Simulation summary

the monoclinic Li8Th3ZrTe12 (011) surface (space group P2, No. 3) was studied in r2SCAN meta-GGA (remark: perhaps lowered by a distortion), where its specific surface energy equals 0.30 J m⁻².

Within r2SCAN meta-GGA, cubic Hg2Ir2O7 (space group Fd-3m, No. 227) is found to have a calculated band gap of 0.00 eV.

ZrPt5Al (space group C2/m) was studied in DFT (PBEsol), where its formation energy from the elements equals -0.95 eV per atom.

the rhombohedral KLiTlMgSbSe4 (11-20) surface (space group R3m, No. 160) was studied in r2SCAN+rVV10, where its specific surface energy equals 0.49 J m⁻².

rhombohedral ZnInGaO4 (indium gallium zinc oxide) (space group R3m, No. 160) was studied in r2SCAN meta-GGA, where its energy gain upon hole self-trapping equals 0.23 eV and its depth of the hole polaron level equals 0.96 eV.

Within r2SCAN+rVV10, the (11-20) surface of La3WO6Cl3 (space group P63/m) is found to have a specific surface energy of 0.78 J m⁻².

the rhombohedral AlV3O6 (21-34) surface (space group R-3, No. 148) was studied in r2SCAN meta-GGA, where its ionization energy equals 3.95 eV.

tetragonal Sr4As2O (space group P4/nmm, No. 129) was studied in r2SCAN meta-GGA, where its shear modulus μ equals 26 GPa and its Young's modulus (Y) equals 64 GPa.